With GGA-PBEsol, we obtain for silver on the rhodium site (Ag<sub>Rh</sub>) in Sr<sub>3</sub>Au<sub>2</sub>Rh<sub>2</sub>Ge<sub>4</sub> (strontium gold rhodium germanide) [#12] (1-in-6 replacement) a ΔE<sub>sub</sub> of 1.63 eV.
Calculations on gallium on the zinc site (Ga<sub>Zn</sub>) in PdZnF<sub>6</sub> (palladium zinc fluoride) [#148] (1-in-4 replacement) with GGA-PBEsol yield a ΔE<sub>sub</sub> of -1.34 eV.
With WC, we obtain for arsenic on the oxygen site (As<sub>O</sub>) in pyrite-type ruthenium(IV) oxide (1-in-16 replacement) (remark: doubtful: it includes the strain energy of another functional's geometry) a ΔE<sub>sub</sub> of 4.86 eV.
With GGA-PBEsol, we obtain for strontium on the barium site (Sr<sub>Ba</sub>) in intermetallic BaCaPtAl [#160] (1-in-7 replacement) a ΔE<sub>sub</sub> of -0.12 eV.
With GGA-PBEsol, we obtain for titanium on the vanadium site (Ti<sub>V</sub>) (6-fold site) in intermetallic NbV<sub>2</sub> [#194] (1-in-24 replacement) a ΔE<sub>sub</sub> of 0.43 eV.
Calculations on beryllium on the silicon site (Be<sub>Si</sub>) (site 3 of 3) in 6H-silicon carbide (1-in-24 replacement) with r²SCAN+D3(BJ) yield a ΔE<sub>sub</sub> of 3.97 eV.
Calculations on iridium on the silicon site (Ir<sub>Si</sub>) in iron disilicide (FeSi<sub>2</sub>) [#123] (1-in-16 replacement) with optB86b-vdW (remark: doubtful: it includes the strain energy of another functional's geometry) yield a ΔE<sub>sub</sub> of 0.55 eV.
With OFR2, we obtain for silicon on the aluminum site (Si<sub>Al</sub>) (13-fold site) in intermetallic Rh<sub>2</sub>CuAl<sub>8</sub> [#12] (1-in-24 replacement) (remark: doubtful: it includes the strain energy of another functional's geometry) a ΔE<sub>sub</sub> of 0.32 eV.
With MACE-MPA-0 (machine-learned potential), we obtain for indium on the tin site (In<sub>Sn</sub>) in intermetallic Zr<sub>5</sub>ZnSn<sub>3</sub> [#193] (1-in-12 replacement) a ΔE<sub>sub</sub> of 0.86 eV.
Calculations on phosphorus on the silicon site (P<sub>Si</sub>) in Ge<sub>5</sub>Si [#155] (1-in-8 replacement) with GGA-PBEsol yield a ΔE<sub>sub</sub> of 0.36 eV.
Calculations on manganese on the copper site (Mn<sub>Cu</sub>) (site 2 of 2) in intermetallic CaMg<sub>6</sub>Cu<sub>6</sub> [#12] (1-in-12 replacement) with MACE-MPA-0 (machine-learned potential) yield a ΔE<sub>sub</sub> of 0.68 eV.
With DFT-LDA, we obtain for Pt substituting for Ir (4-fold site) in Mg2Ir5AlB2 [P4/mbm] (1 in 20) (remark: doubtful: it includes the strain energy of another functional's geometry) a ΔE<sub>sub</sub> of -0.01 eV.
Calculations on hafnium on the zirconium site (Hf<sub>Zr</sub>) in intermetallic Zr<sub>2</sub>Ti<sub>3</sub>Ir [#166] (1-in-8 replacement) with HSE yield a ΔE<sub>sub</sub> of 0.07 eV.
With HSE, we obtain for strontium on the rubidium site (Sr<sub>Rb</sub>) (site 2 of 2) in CsRb<sub>4</sub>Br<sub>5</sub> (cesium rubidium bromide) [#71] (1-in-12 replacement) (remark: doubtful: it includes the strain energy of another functional's geometry) a ΔE<sub>sub</sub> of 0.97 eV.
With GGA-PBEsol, we obtain for sulfur on the phosphorus site (S<sub>P</sub>) (site 2 of 6) in GaB<sub>2</sub>P<sub>3</sub> [#8] (1-in-12 replacement) a ΔE<sub>sub</sub> of 1.07 eV.
With SevenNet-0 (machine-learned potential), we obtain for nitrogen on the carbon site (N<sub>C</sub>) in ZnTi<sub>4</sub>GeC<sub>2</sub> [#187] (1-in-8 replacement) a ΔE<sub>sub</sub> of -1.71 eV.
Calculations on Pt substituting for Pd in L12 Pd3Sn [Pm-3m] (1 in 24) with GGA-PBEsol yield a ΔE<sub>sub</sub> of 0.11 eV.
With r²SCAN+D3(BJ), we obtain for bismuth on the germanium site (Bi<sub>Ge</sub>) in Ag<sub>2</sub>BeGeS<sub>4</sub> [#82] (1-in-4 replacement) (remark: doubtful: it includes the strain energy of another functional's geometry) a ΔE<sub>sub</sub> of 1.70 eV.
Calculations on silicon on the carbon site (Si<sub>C</sub>) in Ta<sub>3</sub>CN<sub>2</sub> [#187] (1-in-8 replacement) with GGA-PBEsol yield a ΔE<sub>sub</sub> of 3.58 eV.
With HSE, we obtain for manganese on the lithium site (Mn<sub>Li</sub>) in cation-ordered rock-salt lithium orthoniobate (1-in-12 replacement) (remark: doubtful: it includes the strain energy of another functional's geometry) a ΔE<sub>sub</sub> of 2.37 eV.
With DFT-LDA, we obtain for Sb substituting for Sn (site 4 of 5) in Sn5Ge3O8 [Pmm2] (1 in 10) (remark: doubtful: it includes the strain energy of another functional's geometry) a ΔE<sub>sub</sub> of 1.17 eV.
Calculations on aluminum on the boron site (Al<sub>B</sub>) in SrPt<sub>2</sub>B (strontium platinum boride) [#153] (1-in-9 replacement) with PET-OMat-S (machine-learned potential) yield a ΔE<sub>sub</sub> of -0.57 eV.
Calculations on aluminum on the gallium site (Al<sub>Ga</sub>) in intermetallic CoGaSn [#216] (1-in-8 replacement) with HSE yield a ΔE<sub>sub</sub> of -0.29 eV.
With GGA-PBEsol, we obtain for iron on the iridium site (Fe<sub>Ir</sub>) (next to 6 Al, 4 Ir, 2 Ru and 2 Ti) in intermetallic Ti<sub>2</sub>Ru<sub>3</sub>Ir<sub>3</sub>Al<sub>4</sub> [#44] (1-in-6 replacement) a ΔE<sub>sub</sub> of 1.28 eV.
With optB88-vdW, we obtain for silver on the zinc site (Ag<sub>Zn</sub>) (site 1 of 3) in Mg<sub>2</sub>Zn<sub>5</sub>O<sub>7</sub> (magnesium zinc oxide) [#12] (1-in-15 replacement) (remark: doubtful: it includes the strain energy of another functional's geometry) a ΔE<sub>sub</sub> of 3.80 eV.
With GGA-PBEsol, we obtain for lithium on the germanium site (Li<sub>Ge</sub>) in Fe<sub>2</sub>CoGe (iron cobalt germanide) [#216] (1-in-8 replacement) a ΔE<sub>sub</sub> of 1.44 eV.
With TM, we obtain for bromine on the sulfur site (Br<sub>S</sub>) (site 1 of 3) in SnHfS<sub>3</sub>Se [#44] (1-in-12 replacement) (remark: doubtful: it includes the strain energy of another functional's geometry) a ΔE<sub>sub</sub> of -0.55 eV.
Calculations on zinc on the palladium site (Zn<sub>Pd</sub>) in L12 Pd<sub>3</sub>Fe (1-in-24 replacement) with r²SCAN yield a ΔE<sub>sub</sub> of -0.58 eV.
Calculations on germanium on the arsenic site (Ge<sub>As</sub>) (next to 2 Bi and 4 Sb) in BiSbAs<sub>2</sub> [#6] (1-in-16 replacement) with GGA-PBEsol yield a ΔE<sub>sub</sub> of 0.36 eV.
With HSE, we obtain for Se substituting for Cl in Rb2TiCl4Br2 [I4/mmm] (1 in 16) a ΔE<sub>sub</sub> of 2.56 eV.
Calculations on C substituting for N in MoN [Pm-3m] (1 in 12) with r²SCAN yield a ΔE<sub>sub</sub> of 2.32 eV.
Calculations on silicon on the germanium site (Si<sub>Ge</sub>) in Hf<sub>3</sub>Ti<sub>2</sub>Ge<sub>3</sub> (hafnium titanium germanide) [#193] (1-in-12 replacement) with r²SCAN+SOC (remark: doubtful: it includes the strain energy of another functional's geometry) yield a ΔE<sub>sub</sub> of -0.16 eV.